Calculations on CeSr2F8 in I-42m with r2SCAN meta-GGA yield a density ρ of 4.19 g/cm³ and a cohesive energy of 5.42 eV/atom.
Calculations on LaNi4PdSb3 in Cmcm (no spin) with r2SCAN meta-GGA yield a density ρ of 8.56 g/cm³, a cohesive energy of 4.27 eV/atom and a DOS at the Fermi level of 0.474 per eV per atom.
Calculations on Co2YAs2 in I4/mmm with r2SCAN meta-GGA yield a density ρ of 7.55 g/cm³, a cohesive energy of 4.57 eV/atom and a DOS at the Fermi level of 0.325 per eV per atom.
Calculations on ordered In0.75Al0.25N in P21 with r2SCAN meta-GGA yield a density ρ of 6.30 g/cm³, an energy above the convex hull of competing phases of 28 meV atom⁻¹ and a cohesive energy of 4.20 eV/atom.
With r2SCAN+rVV10, we obtain for MnNa3O4 in Pmn21 a density ρ of 2.72 g/cm³, an energy above the convex hull of competing phases of -31 meV atom⁻¹ and a cohesive energy of 4.15 eV/atom.
With r2SCAN meta-GGA, we obtain for VNaN2 in P4/nmm a density ρ of 3.35 g/cm³, an energy above the convex hull of competing phases of 11 meV atom⁻¹ and a cohesive energy of 4.73 eV/atom.
With r2SCAN+rVV10, we obtain for Tl2Li10S7 in Pmm2 a density ρ of 3.44 g/cm³, an energy above the convex hull of competing phases of 38 meV atom⁻¹ and a cohesive energy of 3.46 eV/atom.
With r2SCAN meta-GGA, we obtain for scandium orthoarsenate in Cmcm a density ρ of 3.64 g/cm³ and an energy above the convex hull of competing phases of 61 meV atom⁻¹.
With DFT (PBE), we obtain for Ruddlesden–Popper Cd2Cs3Cl7 a density ρ of 3.64 g/cm³, an energy above the convex hull of competing phases of 4 meV atom⁻¹ and a cohesive energy of 2.76 eV/atom.
Calculations on Cs4Fe2S5 in P-1 with r2SCAN+rVV10 yield a density ρ of 3.67 g/cm³, an energy above the convex hull of competing phases of 24 meV atom⁻¹ and a cohesive energy of 3.74 eV/atom.
Calculations on TaLiO2F2 in P4/nmm with r2SCAN+rVV10 yield a density ρ of 6.52 g/cm³, an energy above the convex hull of competing phases of 68 meV atom⁻¹ and a cohesive energy of 6.10 eV/atom.
Calculations on LiNiAl2 in Fm-3m with r2SCAN meta-GGA yield a density ρ of 4.00 g/cm³, an energy above the convex hull of competing phases of -17 meV atom⁻¹, a cohesive energy of 3.83 eV/atom and a DOS at the Fermi level of 0.24 per eV per atom.
Calculations on BeNaAs in P63/mmc with DFT (PBE) yield a density ρ of 3.10 g/cm³, an energy above the convex hull of competing phases of -111 meV atom⁻¹ and a cohesive energy of 2.99 eV/atom. In the lab, it shows a density of 3.16 g/cm³ (Ni2In type, directly measured density).
With r2SCAN+U, we obtain for CsFe2F7 in P4/mmm a density ρ of 3.96 g/cm³ and an energy above the convex hull of competing phases of 4 meV atom⁻¹.
Calculations on Fe4Bi3LaO12 in R3c with r2SCAN+U yield a density ρ of 7.90 g/cm³ and an energy above the convex hull of competing phases of 12 meV atom⁻¹.
Calculations on NiCr2Sb3 in R32 with r2SCAN meta-GGA yield a density ρ of 7.43 g/cm³, an energy above the convex hull of competing phases of 51 meV atom⁻¹, a cohesive energy of 3.34 eV/atom and a DOS at the Fermi level of 0.34 per eV per atom.
With r2SCAN+U, we obtain for Fe3O2F5 in C2221 a density ρ of 4.36 g/cm³.
With r2SCAN meta-GGA, we obtain for lanthanum metaborate in P1 a density ρ of 4.23 g/cm³ and a cohesive energy of 6.88 eV/atom. When LaB3O6 (monoclinic, C2/c) is measured, the density is 4.18 g/cm³ (single crystal).
With DFT-LDA, we obtain for LiRhTiO4 in Pmc21 a density ρ of 5.33 g/cm³. Experiment gives LiRhTiO4 (spinel, Fd-3m) a density of 4.94 g/cm³ (X-ray).
Calculations on HfLaSbO6 in P6322 with r2SCAN meta-GGA yield a density ρ of 6.81 g/cm³, an energy above the convex hull of competing phases of 43 meV atom⁻¹ and a cohesive energy of 6.27 eV/atom.
With DFT (PBE), we obtain for WC-type ZrS in P-6m2 a density ρ of 5.72 g/cm³, an energy above the convex hull of competing phases of -170 meV atom⁻¹, a cohesive energy of 6.29 eV/atom and a DOS at the Fermi level of 0.09 per eV per atom.
Calculations on Ba2NI in P-3m1 with r2SCAN+rVV10 yield a density ρ of 5.63 g/cm³, an energy above the convex hull of competing phases of -29 meV atom⁻¹ and a cohesive energy of 3.99 eV/atom.
With DFT (PBE), we obtain for BiNaCs2O4 in P21/m a density ρ of 5.03 g/cm³, an energy above the convex hull of competing phases of 21 meV atom⁻¹ and a cohesive energy of 3.45 eV/atom.
Calculations on Co2MoB4 in Immm with DFT (PBE) yield a density ρ of 7.41 g/cm³, an energy above the convex hull of competing phases of 10 meV atom⁻¹, a cohesive energy of 6.32 eV/atom and a DOS at the Fermi level of 0.28 per eV per atom.
With r2SCAN+U, we obtain for rutile VO2 in P42/mnm a density ρ of 4.67 g/cm³ and an energy above the convex hull of competing phases of -8 meV atom⁻¹. As measured, it has a density of 4.65 g/cm³ (tetragonal, theoretical density).
With r2SCAN meta-GGA, we obtain for AuCuRb2Se4 in P42/mnm a density ρ of 5.32 g/cm³ and an energy above the convex hull of competing phases of 23 meV atom⁻¹.
Calculations on nickel trihydroxide in P1 with r2SCAN+U+rVV10 yield a density ρ of 3.90 g/cm³ and an energy above the convex hull of competing phases of 35 meV atom⁻¹.
Calculations on sodium trioxovanadate(V) in R3c with r2SCAN meta-GGA yield a density ρ of 3.78 g/cm³, an energy above the convex hull of competing phases of 64 meV atom⁻¹ and a cohesive energy of 5.29 eV/atom. As measured, NaVO3 (β, metamunirite, Pnma) has a density of 2.877 g/cm³ (synthetic, specific gravity).
Calculations on ordered K0.2Li0.8Br in P21 with r2SCAN meta-GGA yield a density ρ of 2.73 g/cm³, an energy above the convex hull of competing phases of 26 meV atom⁻¹ and a cohesive energy of 3.15 eV/atom.
With r2SCAN meta-GGA, we obtain for La2BiI in R-3m a density ρ of 6.16 g/cm³, a cohesive energy of 4.08 eV/atom and a DOS at the Fermi level of 0.37 per eV per atom.
Calculations on scotlandite (lead(II) sulfite) with r2SCAN+rVV10 yield a density ρ of 6.62 g/cm³, an energy above the convex hull of competing phases of 100 meV atom⁻¹ and a cohesive energy of 4.39 eV/atom. Experimentally, it has a density of 6.44 g/cm³ (scotlandite, monoclinic, calculated from X-ray cell).
Calculations on rubidium hexafluorozirconate in P-3m1 with r2SCAN+rVV10 yield a density ρ of 4.18 g/cm³, an energy above the convex hull of competing phases of 15 meV atom⁻¹ and a cohesive energy of 5.15 eV/atom.